DFT results

PBE0-D3(BJ) on r2SCAN+rVV10 geometries run on Si27C18O45H54 model of organosilicate glass (SiCOH) with a methyl-to-silicon ratio of 2:3, reaction Si-CH3 + H2 → Si-H + CH4 of one molecule with one Si-CH3 bond, one bond selected for low E_TS, r = 1.83 Å, θ(Si–C–X) = 110°/111°/113°, nearest neighbors of attacked Si: 3 O and 1 C, of leaving C: 3 H and 1 Si (remark: not checked against measurements; the glass is a bond-switching model) finished: energy of the pre-reaction complex relative to the gas-phase molecule and the bare glass = -0.06 eV
rev-vdW-DF2 on r2SCAN+rVV10 geometries run on hydrogenated a-SiCN containing 39 atom % H (Si36N22C28H54 supercell), reaction Si-H + HF → Si-F + H2 of one molecule with one Si-H bond, one representative 1.49 Å bond, attacked Si coordinated by 1 H and 3 C, leaving H by 1 Si (remark: not checked against measurements; the glass is a bond-switching model) finished: energy of the pre-reaction complex relative to the gas-phase molecule and the bare glass = -0.34 eV